Simulation summary

Q: What does r²SCAN give for Sr2In3Ga (space group Cm) (remark: metallic, and in good metals electrons carry most of the heat)?
A: The bulk over shear modulus is 1.59, the longitudinal sound speed is 3.60 km/s, the transverse sound speed is 2.11 km/s, the mean sound speed is 2.34 km/s, the Debye temperature is 228 K and the minimum lattice thermal conductivity is 0.47 W/(m K).

Task: estimate the r²SCAN result for monoclinic Ga3La2Ge2 (space group C2/m) (remark: metallic, and in good metals electrons carry most of the heat).
Answer: bulk over shear modulus 1.90, longitudinal sound speed 4.25 km/s, transverse sound speed 2.36 km/s, mean sound speed 2.63 km/s, Debye temperature 276 K and minimum lattice thermal conductivity 0.62 W/(m K)